Simulation summary

NbNi9As2 (space group P4/mmm) was studied in r2SCAN meta-GGA, where its interband ε2 (0.5 eV) equals 56, its interband ε2 (0.75 eV) equals 43, its interband ε2 (1 eV) equals 41, its interband ε2 (1.25 eV) equals 53, its interband ε2 (1.5 eV) equals 50 and its interband ε2 (2 eV) equals 26.
Within r2SCAN meta-GGA, Pd4Sn (space group No. 43) is found to have an interband ε2 (0.5 eV) of 70, an interband ε2 (0.75 eV) of 38, an interband ε2 (1 eV) of 32, an interband ε2 (1.25 eV) of 27, an interband ε2 (1.5 eV) of 22 and an interband ε2 (2 eV) of 18.
Within r2SCAN meta-GGA, YRuCuSi2 (space group No. 119) is found to have an interband ε2 (0.5 eV) of 83, an interband ε2 (0.75 eV) of 56, an interband ε2 (1 eV) of 44, an interband ε2 (1.25 eV) of 27, an interband ε2 (1.5 eV) of 20 and an interband ε2 (2 eV) of 15.
LiSrMgSn2 (space group No. 119) was studied in r2SCAN meta-GGA, where its interband ε2 (3 eV) equals 12 and its interband ε2 (5 eV) equals 6.5.
Within r2SCAN meta-GGA, PdAg2Zn (space group P4/mmm) is found to have an interband ε2 (3 eV) of 9.6 and an interband ε2 (5 eV) of 4.6.
Pd6Cu5Ga (space group No. 65) was studied in r2SCAN meta-GGA, where its interband ε2 (3 eV) equals 9.6 and its interband ε2 (5 eV) equals 5.2.
Within r2SCAN meta-GGA, Sr2Ag5In4 (space group Fmmm) is found to have an interband ε2 (3 eV) of 9.0 and an interband ε2 (5 eV) of 3.0.
AgAuZn4 (space group C2/m) was studied in r2SCAN meta-GGA, where its interband ε2 (0.5 eV) equals 50, its interband ε2 (0.75 eV) equals 21, its interband ε2 (1 eV) equals 15, its interband ε2 (1.25 eV) equals 27, its interband ε2 (1.5 eV) equals 25 and its interband ε2 (2 eV) equals 20.
Within r2SCAN meta-GGA, YZrIn6 (space group No. 123) is found to have an interband ε2 (0.5 eV) of 100, an interband ε2 (0.75 eV) of 40, an interband ε2 (1 eV) of 22, an interband ε2 (1.25 eV) of 21, an interband ε2 (1.5 eV) of 28 and an interband ε2 (2 eV) of 28.
AlGe (space group No. 8) was studied in r2SCAN meta-GGA, where its interband ε2 (0.5 eV) equals 30, its interband ε2 (0.75 eV) equals 26, its interband ε2 (1 eV) equals 19, its interband ε2 (1.25 eV) equals 17, its interband ε2 (1.5 eV) equals 13 and its interband ε2 (2 eV) equals 20.
Within r2SCAN+rVV10, Rb2PdI6 (space group No. 225) is found to have an interband ε2 (3 eV) of 4.1 and an interband ε2 (5 eV) of 0.02.
Y2ZnC (space group P63/mmc) was studied in r2SCAN meta-GGA, where its interband ε2 (3 eV) equals 7.2 and its interband ε2 (5 eV) equals 4.9.